Calculated properties

- CrB-type scandium monosilicide, substitutional Ti impurity at the Sc site (Ti$_{\mathrm{Sc}}$), 1 of 14 replaced: r2SCAN-L (remark: doubtful: it includes the strain energy of another functional's geometry) substitutional energy 0.5 eV
- SnGe$_{2}$ (tin germanide) [I4$_{1}$/amd, no. 141], substitutional Al impurity at the Sn site (Al$_{\mathrm{Sn}}$), 1 of 10 replaced: DFT (r2SCAN) DOS near E$_{F}$ (about ±0.4 eV) 0.148 states/eV per atom
- Ga8BiSe7 [C2/m], close pair: r2SCAN0 (remark: doubtful: it includes the strain energy of another functional's geometry) E(pair) − E(isolated defects) -0.760 eV
- MnFeB$_{3}$ (manganese iron boride) [Cmcm, no. 63]: DFT (r2SCAN) E$_{f}$ -0.3 eV per atom
- Ba2CoReO6 [Fm-3m], Nb substituting for Re, 1 in 4: r2SCAN+rVV10 (remark: not the ground state) total spin magnetic moment of the cell 10 μB, maximum site-projected spin moment 2.599 μB
- CdSn$_{5}$Te$_{6}$ (cadmium tin telluride) [C2/m, no. 12], neutral interstitial H (H$_{\mathrm{i}}$), 36-atom cell, μ$_{i}$ = μ$_{i}$(pure element): hybrid DFT (HSE06) (remark: doubtful: it includes the strain energy of another functional's geometry) energy of formation 1.3 eV
- Ca-Ag-Zn-Ga compound CaAg$_{4}$ZnGa$_{2}$ [R$\bar{3}$m, no. 166], (10$\bar{1}$0) face, slab thickness = 6.4 Å: DFT (r2SCAN) (remark: doubtful: it includes the strain energy of another functional's geometry) specific surface energy 0.8 J m⁻²
- Sn$_{3}$Se$_{2}$S$_{4}$ [P$\bar{1}$, no. 2], sheet, 1 layer thick: SCAN CBM depth below vacuum 5.2 eV
- Zr-Sn compound Zr$_{2}$Sn, (100) film, t ≈ 8 Å, outermost Sn atoms replaced with Pb: DFT (LDA) WF 4.0 eV
- Ga$_{8}$Se$_{3}$S$_{5}$ [Cm, no. 8]: r2SCAN+D3(BJ) E$_{f}$ -0.8 eV per atom
- Sc-Ru-Zn compound Sc$_{2}$RuZn$_{4}$ [P4/nmm, no. 129], (1 0 0) face, slab thickness = 13.4 Å: hybrid DFT (HSE06) DOS near E$_{F}$ (about ±0.2 eV) 0.177 states/eV per atom
- Ta-V-Ru compound Ta$_{6}$VRu [I4/mmm, no. 139], substitutional Fe impurity at the Ru site (Fe$_{\mathrm{Ru}}$), 1 of 4 replaced: DFT (r2SCAN) lattice constant a 4.525 Å, c 13.05 Å, mean distance between the dopant and its 8 nearest neighbours 2.718 Å, ΔV$_{atom}$/V$_{atom}$ -0.549 %
- Na2CdSnSe4 [I-42m]: DFT-PBEsol cell volume per atom 25 Å3/atom
- Y$_{2}$AuP$_{2}$O (1 1 0) surface [C2/m, no. 12], slab thickness = 3.8 Å: SG4 IP 5.2 eV
- Sr$_{2}$ScSbO$_{6}$ [C2/m, no. 12], neutral O vacancy (V$_{\mathrm{O}}$) (5-fold site), 30-atom cell, μ$_{i}$ = μ$_{i}$(pure element): r2SCAN+rVV10 energy of formation 4.8 eV
- Ta$_{2}$CSe$_{2}$ [C2/m, no. 12]: r2SCAN-L calculated electronic band gap 0.0 eV
- Mg$_{2}$Zn$_{3}$Se$_{5}$ (magnesium zinc selenide) [I$\bar{4}$m2, no. 119]: HISS calculated electronic band gap 3.2 eV
- Y3PSb2 [I4/mmm], (100) surface, 8.4 Å film: r2SCAN+rVV10+SOC WF 3.8 eV
- MnCoAlB2 [Amm2]: DFT-PBEsol lattice constant a 2.765 Å, length of lattice vector b 2.884 Å, c 11.13 Å, ρ$_{calc}$ 6.079 g cm⁻³, mean nearest-neighbour distance 1.992 Å, shortest interatomic distance d$_{min}$ 1.748 Å
- Ba$_{2}$AlTe$_{4}$ (barium aluminum telluride) [P2$_{1}$/m, no. 11], neutral Ba vacancy (V$_{\mathrm{Ba}}$) (8-fold site), 28-atom host supercell: DFT (r2SCAN) average nearest-neighbor outward relaxation at the defect site -0.049 Å, maximum host-atom displacement 0.244 Å
- silver(I) arsenate [P$\bar{4}$3n, no. 218]: optB88-vdW (remark: doubtful: the average over energy may be far from the value at the Fermi level itself, and can even change the other way) DOS near E$_{F}$ (about ±0.4 eV) 0.297 states/eV per atom
- HgPtCl$_{6}$ (mercury platinum chloride) [C2/m, no. 12], sheet, 3 layers thick: DFT (LDA) CBM depth below vacuum 5.6 eV
- W-Pt-Au compound WPtAu [P4/nmm, no. 129], (1 0 0) face, slab thickness = 6.9 Å: PET-OMat-S (machine-learned potential) specific surface energy 2.0 J m⁻²
- Sc4C2SbP [P-6m2], As substituting for Sb, 1 in 4: r2SCAN+SOC (remark: doubtful: it includes the strain energy of another functional's geometry) substitutional energy -0.1 eV